bare α-Al2O3(0001), surface O atom (bonded to 3 Al, and to C of the adsorbate; level with the adsorbate-free surface's top heavy atom) beside intact adsorbed C2H2, coverage 0.73 per nm² by HSE06 ΔSCF on r²SCAN+rVV10 geometries -> O 1s binding energy (referenced to the vacuum level of the adsorbate-free surface, calibrated to one measured line) 537.00 eV, O 1s BE shift from the substrate signal 1.76 eV
amorphous SiO2 surface at a coverage of 4.1 OH per nm², surface O atom (bonded to Si, and to Si of the adsorbate; 0.4 Å below the adsorbate-free surface's top heavy atom) beside the adsorbed product of the step O-Si(OMe)3* + H2O → O-Si(OH)(OMe)2* + MeOH (earlier: Si(OMe)4 binds at O-H and loses OMe as MeOH), coverage 0.69 per nm² by HSE06 ΔSCF on r²SCAN+rVV10 geometries (remark: its lab check passed, but had no case like this; one small patch, and a learned potential made the glass; the surface is metastable, as it has a lower form; the product may have lower forms) -> O 1s binding energy (referenced to the vacuum level of the adsorbate-free surface, calibrated to one measured line) 538.01 eV, O 1s BE shift from the substrate signal -0.16 eV
bare monoclinic ZrO2(-111), surface O atom (bonded to 2 Zr, and to Al of the adsorbate; level with the adsorbate-free surface's top heavy atom) beside intact adsorbed AlCl3, coverage 0.75 per nm² by HSE06 ΔSCF on r²SCAN+rVV10 geometries (remark: its lab check passed, but had no case like this; at best metastable, as a reacted form is lower) -> O 1s binding energy (referenced to the vacuum level of the adsorbate-free surface, calibrated to one measured line) 535.31 eV, O 1s BE shift from the substrate signal 0.13 eV
hydroxylated hexagonal La2O3(0001), with 10.0 OH per nm², surface O atom (bonded to H and 3 La, and to Hf of the adsorbate; donating an H bond to O; 0.1 Å below the adsorbate-free surface's top heavy atom) beside the adsorbed product of the step O-Hf(NMe2)3* + H2O → O-Hf(NMe2)2(OH)* + HNMe2 (earlier: Hf(NMe2)4 binds at O-H and loses NMe2 as HNMe2), coverage 0.83 per nm² by PBEsol ΔSCF on r²SCAN+rVV10 geometries (remark: its lab check passed, but had no case like this; one of several forms of this termination; the surface is metastable, as it has a lower form; the product may have lower forms; a little less sure, as it converged slowly) -> O 1s binding energy (referenced to the vacuum level of the adsorbate-free surface, calibrated to one measured line) 534.23 eV
hydroxylated rutile SnO2(110) (OH_t 4.7 nm⁻², OH_br 4.7 nm⁻²), O atom (in CH4InO; bonded to H and In; accepting 2 H bonds from O) of the adsorbed product of the step O-InMe2* + H2O → O-InMe(OH)* + CH4 (earlier: InMe3 binds at O-H and loses Me as CH4), coverage 0.78 per nm² by r²SCAN ΔSCF on r²SCAN+rVV10 geometries (remark: its lab check passed, but had no case like this; the product may have lower forms) -> O 1s binding energy (referenced to the vacuum level of the adsorbate-free surface, calibrated to one measured line) 537.34 eV, O 1s BE shift from the substrate signal 1.34 eV, O 1s BE shift from the substrate line (initial-state part only) 0.01 eV, O 1s final-state shift vs. the substrate line 1.33 eV
aminated monoclinic HfO2(001), with 3.8 bridging NH2 and 3.8 bridging OH per nm², surface O atom (bonded to H and 2 Hf; donating an H bond to O; 0.4 Å below the adsorbate-free surface's top heavy atom) beside reacted hexafluorobutadiene (split into C4F5 (on O) and F (on Hf)), coverage 0.95 per nm² by PBEsol ΔSCF on r²SCAN+rVV10 geometries (remark: its lab check passed, but had no case like this; the surface is metastable, as it has a lower form; other products may be lower) -> O 1s binding energy (referenced to the vacuum level of the adsorbate-free surface, calibrated to one measured line) 536.00 eV, O 1s BE shift from the substrate signal 1.19 eV
Si0.5Ge0.5(100), with OH on each dimer's Si and H on its Ge, on alternate sides of the row, surface O atom (bonded to H and Si, and to Hf of the adsorbate; level with the adsorbate-free surface's top heavy atom) beside intact adsorbed HfCl4, coverage 0.82 per nm² by r²SCAN ΔSCF on r²SCAN+rVV10 geometries (remark: its lab check passed, but had no case like this; one random arrangement of the alloy) -> O 1s binding energy (referenced to the vacuum level of the adsorbate-free surface, calibrated to one measured line) 537.63 eV
m-HfO2(001) between two Ti3AlC(001) contacts, O atom (bonded to 1 Al at 1.82 Å and 2 Hf at 2.06 to 2.10 Å; bonded to the added Al; 1.8 Å into the monoclinic HfO2(001) from the electrode's outer plane) at Al on Ti's site (in the electrode's outer plane) in a stack by LAK ΔSCF on r²SCAN geometries (remark: atoms' shifts narrowly missed their lab check; one small model of the interface; the stack's own moments are left out; the oxide's binding energies are probably too high) -> Fermi-level-referenced O 1s binding energy (calibrated with one measured line) 531.00 eV